{"formula": "monoclinic Bi4AsTe2Se2Br", "sg": "Cm, #8", "xc": "PBEsol+D3(BJ)", "formation energy referenced to the C2/m phases of Bi4AsTe4Br and Bi4AsSe4Br [meV per atom]": 3.398}